At the HSE06 level, an O vacancy near the SiO$_2$/4H-SiC(11$\bar{2}$0) interface (2.2 Å into the amorphous SiO2 from interface 2, at a site bonded to 2 Si) (remark: one site in one model) shows a net spin polarization N↑ − N↓ in charge state +1 of 1 μ_B, a shortest distance between Si atoms on opposite sides of the vacancy, charge state +1 of 3.86 Å and a peak single-atom spin from Hirshfeld population analysis, on Si, in the +1 charge state of 0.65 μ_B.
At the PBEsol level, wurtzite Al$_{0.67}$Sc$_{0.33}$N alloyed with In at 16.7% of the cation sites (stress-free, one quasi-random Al24Sc16In8N48 cell) shows a √(C$_{33}$^D/ρ) of 7.49 km/s.
According to rev-vdW-DF2, Ni(iPr-dad) adsorbed on Ni/Si-terminated NiSi(111) (iPr-dad: 1,4-diisopropyl-1,4-diazabutadiene) has a shortest Ni–Si bond length between adsorbate and surface of 2.22 Å, a shortest bond from adsorbate Ni to surface Ni of 2.55 Å, a shortest N–Si bond length between adsorbate and surface of 1.82 Å, a d$_{max}$(C-C) within the adsorbate of 1.53 Å, a largest C-N bond length inside the adsorbate of 1.51 Å and a Ni-C bond length of the adsorbed species of 2.12 Å.
At the PBE0-D3(BJ)/SMD//B3LYP-D4 with 12 explicit outer waters level, the acid dissociation [GaCl(H$_2$O)$_5$]²⁺ ⇌ [GaCl(OH)(H$_2$O)$_4$]⁺ + H⁺ in water (remark: the same calculation in ωB97M-V/SMD missed its lab check; the method's mean absolute error on like measurements is 2.2 log units) shows a pK_a at 25 °C of 0.7.
According to ωB97M-V/SMD//B3LYP-D4 with no outer waters, the [Ni(C$_5$H$_5$N)(H$_2$O)$_5$]²⁺ complex in water (octahedral, triplet, ligand bound by 1 ring N; ligand, in any protonation state: pyridine) has a WBI between Ni and the donor N atom in the ligand ring of 0.24, a lowest Wiberg index between nickel and an aqua ligand of 0.15 and a max Wiberg BO for Ni–aqua bonds of 0.16.
According to r2SCAN, a free-standing wire, 0.79 nm across and running along [100], of cubic NiAl (nickel monoaluminide) (Pm$\bar{3}$m) (12 atoms per repeat, as Al6Ni6) (remark: not checked against measurements; magnetic here, unlike the bulk, perhaps spuriously) has an energy per atom relative to the bulk crystal at 0 K of 0.848 eV/atom and an energy relative to bulk, normalised to the nominal surface area (T = 0 K) of 2.29 J m⁻².
According to ωB97M-V//r²SCAN+rVV10, the reaction AsH3(g) → AsH2* + H* (dissociative adsorption; AsH2 goes to the In atom and H to the P atom) at the two atoms of one dimer (bare In and bare P) on clean InP(001)-2×4 with mixed dimers (2.77 nm² cell) (remark: not checked against measurements) has a binding energy before reaction (negative if bound) of -0.51 eV and a reaction energy from separated reactants to product of -1.07 eV.
At the r²SCAN-D4//ωB97X-D3(BJ) level, the gas-phase dissociative electron attachment e⁻ + SiHFBr → SiFBr⁻ + H (remark: not checked against measurements) shows a minimum energy thermochemically required for the reaction at 0 K of 1.01 eV.
According to rev-vdW-DF2, the reaction Mo((CH3)3CN)* → Mo* + (CH3)3CN* on Si-terminated Mo5Si3(110) (remark: this method missed its lab check; the saddle has no imaginary mode on a rigid slab) has an activation energy (E$_a$) relative to the adsorbed reactant state of 1.44 eV.
According to r²SCAN + T-matrix and Boltzmann transport, a Ti-for-Ga substitution in α-gallium(III) oxide (charge +1, no free-carrier scattering, 1e20 defects/cm³, averaged over directions) (remark: this method missed its lab check on dopants that give free carriers; the defect's scattering is probably a little low) has a lattice thermal conductivity at 300 K with defect scattering from force-constant changes only of 15.9 W/(m K).
At the r2SCAN level, an O atom (bonded to 2 Ga and 2 Zn; 3.08 Å from the defect) at an O vacancy holding one H (charge +1; as H on metal; the missing O was bonded to 3 Ga; nearest metals Ga at 1.9 Å, Ga at 2.4 Å, Ga at 2.6 Å, Ga at 3.0 Å and Zn at 3.3 Å) in amorphous Ga-Zn oxide (Ga:Zn = 2:1) (remark: such values missed their lab check; a learned potential made the glass; includes a lasting rearrangement of the glass) shows a ¹⁷O quadrupolar coupling constant C_Q of -3.30 MHz and an asymmetry η$_Q$ of the quadrupole coupling tensor of 0.33.
According to RPBE//rev-vdW-DF2, the reaction Ir(EtCp)* + O* → Ir* + cyclo[C(CH2CH3)(O)CHCHCHCH]* on Ir(211) (remark: this method puts whole depositions too far uphill) has a reaction energy at infinite separation of the adsorbed species of 0.89 eV.
According to PBEsol, a rutile cell of 8 TiO$_2$ formula units with 2 Ti replaced with B and 1 O atom removed (lowest arrangement found, stress-free, space group P1, the ideal rutile cell's axes a ≤ b) (remark: not checked against measurements; the rutile cell is probably only metastable; undoped rutile TiO2 comes out much too soft; includes local shifts around the defects) has an average polar displacement of Ti along a of 0.006 Å, an average Ti polar off-centering along b of 0.039 Å and a mean Ti polar displacement along the c axis of 0.073 Å.
According to r²SCAN-D4//ωB97X-D3(BJ), gaseous HCOOH (name: formic acid) has an adiabatic ionization energy of 10.99 eV.
At the ωB97M-V//ωB97X-D3(BJ) level, the gas-phase dissociation SiCl2(OSiMe3) → SiCl2 + OSiMe3 (remark: not checked against measurements) shows a bond dissociation energy D_0 of 3.71 eV.
At the r²SCAN-D4//ωB97X-D3(BJ) level, the gas-phase protolysis Pt(CH3)3Cp + HCOOH → Pt(HCOO)(CH3)2Cp + CH4 (remark: the same calculation in ωB97M-V missed its lab check on activation energies) shows an enthalpic barrier at 298 K from infinitely separated reactants along the singlet reaction path of 90.1 kJ/mol.
According to scalar-relativistic r²SCAN, a pair of neutral Ni and Rh atoms in vacuum (lowest electronic state found, the interaction energy over the bare nuclei's repulsion) (remark: not checked against measurements) has a screening function at r = 0.7 Å of 0.0215, a screening function at r = 0.8 Å of 0.0141, a screening function at r = 0.9 Å of 0.00945, a screening function at r = 1 Å of 0.00639, a screening function at r = 1.1 Å of 0.00427 and a screening function at r = 1.2 Å of 0.00280.
According to r²SCAN+rVV10, NaCl-type AlN with Gd substituting 4.17% of the cations (stress-free, one quasi-random Al46Gd2N48 cell) (remark: not checked against measurements) has a lattice parameter a of 4.093 Å.
At the r²SCAN+rVV10//rev-vdW-DF2 level, the surface reaction Al(N(CH$_3$)$_2$)(C5H5)* → Al(N(CH$_3$)$_2$)* + C5H5* on RhAl(110) (Al/Rh termination) (remark: this method puts whole depositions too far uphill) shows a reaction energy at infinite separation of the adsorbed species of -0.26 eV.
According to r2SCAN, hexagonal AlN (aluminum nitride) (P6$_3$mc) (wurtzite structure, under a constant hydrostatic pressure of 8 GPa, in tension along [2-1-10], other stresses relaxed, stress and strain counted from the hydrostatic state) has a true stress at 13.8% elongation of 32.4 GPa, a true stress at 14.4% elongation of 32.6 GPa and a true stress at 14.7% elongation of 32.4 GPa.
According to r²SCAN+rVV10, the reaction C4H12NSi* + H2 → C4H13NSi + H* at a full inhibitor layer of bis(dimethylamino)dimethylsilane (bound by SiMe2(NMe2)2 + H* → SiC4H12N* + C2H7N; 0.7 per nm²) on methylated amorphous SiO2 (a model of SiOCH), with 2.8 Si-CH3 and 1.4 OH per nm² (1.45 nm² cell) (remark: this method missed its lab check on layers' densities and losses; one patch of a glass that a learned potential made; the slab may have a lower form) has an activation energy from the adsorbed state of 2.55 eV, an E$_{TS}$ relative to the separated reactants of 2.50 eV, a ΔE$_{rxn}$ (separated reactants → adsorbed products) of 1.07 eV, a reaction energy including product desorption, relative to the separated reactants of 1.63 eV and a ΔE$_{des}$ (gaseous product) of 0.56 eV.
According to PBE0-D3(BJ), the gas-phase reaction In(allyl) → In + allyl (remark: not checked against measurements; spin-orbit coupling is treated only roughly) has a bond dissociation energy at 298 K (as an enthalpy) of 178.7 kJ/mol and a ΔS of reaction at T = 298 K and p = 1 bar of 116 J/(mol K).
At the PBEsol level, a homoepitaxial Ti adatom on Ti(0001) (remark: the same calculation in r2SCAN+rVV10 missed its lab check on barriers; the program warned about an electronic state) shows a hopping barrier along the easiest diffusion direction of 0.104 eV.
At the RPA@PBEsol//r²SCAN+rVV10 level, HfCl$_4$ on fluorinated anatase TiO$_2$(101), 5.2 terminal + 5.2 bridging F per nm² (coverage 0.86 per nm², intact) (remark: not checked against measurements) shows an E$_{ads}$ (negative for stable adsorption) of -0.42 eV.
According to ωB97M-V//r²SCAN+rVV10, the reaction Hf* + 4 F* + 2 Ga(NMe2)3(g) → Hf vacancy + HfF2(NMe2)2(g) + 2 GaF(NMe2)2(g) at a top Hf atom (originally bonded to 6 F) on amorphous HfF4 (1.39 nm² cell) (remark: r2SCAN+rVV10 missed its lab check on which materials etch; one site of one small amorphous model) has an overall reaction energy, normalized per atom removed of 3.91 eV.
According to r²SCAN+rVV10, the band of the O-H stretch of OH bonded to Ge (one mode per cell) at the reacting site after the step O-H* + SiMe3(NMe2) → O-SiMe3* + HNMe2 on (OH + H)/Ge(100)-(2×1) with one pair on every dimer and all pairs oriented alike along the row (1.3 nm² cell) (remark: the product may have lower forms) has a wave number (harmonic) of 3776 cm^-1, a ν$_{anh}$ (Morse estimate) of 3589 cm^-1 and a harmonic vibrational frequency upon H-to-D isotopic substitution of 2749 cm^-1.
According to rev-vdW-DF2//r²SCAN+rVV10, the reaction Hf(OtBu)4 → Hf(OtBu)3* + OtBu* (Hf(OtBu)4 = tetrakis(tert-butoxo)hafnium) at a full inhibitor layer of butylphosphonic acid (bound by BuPO3H2 → PC4H10O3* + ½ H2; 5.4 per nm²), less one molecule per cell, on clean Cu(111) (1.48 nm² cell) (remark: not checked against measurements; a surface atom is drawn up, over an unknown barrier; from a constrained structure, not a true saddle; the inhibitors move aside, over an unknown barrier; the reference layer relaxed to a lower form) has an E$_{TS}$ relative to the separated reactants of 2.99 eV, an activation energy from the adsorbed state of 3.65 eV and a shift of the transition-state energy by the inhibitor, inhibited less uninhibited surface, each at its best site of 3.34 eV.
According to r²SCAN+rVV10//rev-vdW-DF2, the reaction Ru(cyclo[C(CHCH3)CHCHCHCH])* → Ru* + cyclo[C(CHCH3)CHCHCHCH]* on Ru(10-11) (remark: this method puts whole depositions too far uphill) has a reaction energy at infinite separation of the adsorbed species of -0.29 eV.
At the r²SCAN+rVV10 level, the reaction O-H* + MoOCl4 → O-MoOCl3* + HCl on TiN(111) surface with a full O monolayer at bulk-continuation N sites, one in three O present as O-H (0.93 nm² cell) (remark: this method missed its lab check on barriers; a lower path may exist) shows an E$_{TS}$ relative to the separated reactants of -1.37 eV.
At the HSE06 ΔSCF on r²SCAN+rVV10 geometries level, a Cl atom (bonded to Si of the surface; one of 3 alike) of reacted AlCl3 (split into Al (on N) and 3 × Cl (on Si)) on bare β-Si3N4(0001) (coverage 0.67 per nm²) (remark: its lab check passed, but had no case like this; the surface is metastable, as it has a lower form; other products may be lower) shows a Cl 2p3/2 binding energy (referenced to the vacuum level of the adsorbate-free surface, calibrated to one measured line) of 205.07 eV.
At the PBEsol level, the gold impurity atom on the (111) facet of cubic Ni (nickel) (Fm$\bar{3}$m) (unreconstructed, with the A step (close-packed, with a square microfacet), on the vicinal (557) surface with terraces 12.0 Å wide, one Au per 7.3 Å of step, relative to Au in place of a top-layer Ni atom in the terrace's middle) (remark: not checked against measurements) shows an E$_{site}$ (solute replacing Ni at the step edge) of -0.20 eV, a site energy E$_{site}$ of an impurity substituting for an outermost-layer Ni atom at the bottom of the step of 0.22 eV, a site energy of the solute adsorbed at the step, with a bulk reservoir for the extra nickel atom of 0.02 eV and a terrace adatom site energy E$_{site}$ (bulk reference for the extra host Ni atom) of 0.78 eV.
At the HSE06 level, H_i point defect near the interface of a-HfO$_2$ on a-InGaZn$_4$O$_7$ (3.4 Å into the amorphous InGaZn4O7 from interface 1, bonded to 1 O at charge +1, bonded to 2 Zn at charge -1) (remark: one site in one model) shows a net spin polarization N↑ − N↓ in charge state +1 of 0.00 μ_B, a length of the shortest bond formed by the H atom, with O, charge state +1 of 0.977 Å and an IAO partial charge on H (charge state +1) of 0.35 e.